Computed values

| Compound | Symmetry | System | Method | Computed smallest direct gap [eV] |
|---|---|---|---|---|
| Si$_{2}$GeN$_{4}$ | P2$_{1}$/m | ε$_{biax}$ = +2.4% in the (100) plane | HSE06@PBE | 4.948 |